Simulation summary

Compound; Symmetry; Theory; Result
LiNbPtZn; F-43m, cubic; N12; "elastic stiffness constant C44 124.5 GPa; Hill-averaged Poisson ratio 0.285; polycrystalline P-wave velocity 5.013 km/s; transverse sound velocity v_t of the polycrystalline aggregate 2.747 km/s; θ_D from the mean sound velocity 375.4 K"
Ti8V; I4/mmm, tetragonal; PBEsol; formation energy from the elements 0.10 eV per atom
Nb3Mo3SnGe; R3; PBEsol; incompressibility 215 GPa
ZrGe3; Cmcm, orthorhombic; PET-MAD-S 1.6 (machine-learned potential); volume per atom 18.4 Å3/atom